## C6H16O14 [No. 2]
evGW0@r2SCAN results
calculated band gap Eg: 8.21 eV

## Ca2AuC [Cmcm]
DFT (PBEsol) results
formation enthalpy: 0.08 eV/atom

## Ru5CoNi2 [No. 139]
DFT (PBEsol) results
mass density: 11.49 g/cm3
⟨dNN⟩: 2.590 angstrom
unit-cell edge length a: 5.191 angstrom
unit-cell parameter c: 7.308 angstrom
average distance from the Ru site to its 12 nearest neighbors: 2.592 angstrom

## CaLaPd2Pb2 [No. 164]
DFT (PBEsol) results
remark: without LO-TO splitting
highest optical phonon frequency at Γ: 194 cm^-1